DFT results

Within PBEsol, AuLuPtRh (Pmmm) (on the lattice of ScRhPtAu) is found to have a softest optical mode frequency at q = 0 (negative if unstable) of 116.1 cm-1. As2Se3 (C2/m) was studied in r²SCAN+D3(BJ), where its softest optical mode frequency at q = 0 (negative if unstable) equals 45.21 cm-1. Within r2SCAN, Al2S4Sr (I422) (+1.6% biaxial strain in the (110) plane, other dimensions held) is found to have a softest optical mode frequency at q = 0 (negative if unstable) of 61.47 cm-1, an ε∞ (isotropic average) of 4.154 and a static refractive index n(0) averaged over directions of 2.038. Ir2CuZn (P4mm) (+1.5% uniaxial strain along [100], other dimensions held) was studied in r2SCAN, where its softest optical mode frequency at q = 0 (negative if unstable) equals 107.2 cm-1. Within r²SCAN+D3(BJ)-ATM, F5InKRb (Pmmm) is found to have a softest optical mode frequency at q = 0 (negative if unstable) of -29.25 cm-1, an ε∞ (isotropic average) of 1.914 and a static refractive index n(0) averaged over directions of 1.383. AlFeGe (P4/nmm) (+6.75% shear strain between [110] and [001]) was studied in PBEsol, where its softest optical mode frequency at q = 0 (negative if unstable) equals 151.2 cm-1. Within PET-OMat-S+D3(BJ) (machine-learned potential), AgCdLaSb2 (P3m1) (at 4 GPa) is found to have a softest optical mode frequency at q = 0 (negative if unstable) of 50.07 cm-1. Within HISS, Ca2Ir3Si (R-3m) is found to have a softest optical mode frequency at q = 0 (negative if unstable) of 54.01 cm-1. Within PBEsol, FeMn2Ni (Pmm2) (at 4 GPa) is found to have a softest optical mode frequency at q = 0 (negative if unstable) of 151.8 cm-1. LiRhTe2 (P-3m1) was studied in PBEsol, where its softest optical mode frequency at q = 0 (negative if unstable) equals 134.3 cm-1. In3Mg3Ni2Ru (P-62m) was studied in MACE-MPA-0 (machine-learned potential), where its softest optical mode frequency at q = 0 (negative if unstable) equals 54.53 cm-1. Pb3Se3SnTe (R3m) was studied in r2SCAN, where its softest optical mode frequency at q = 0 (negative if unstable) equals 36.47 cm-1.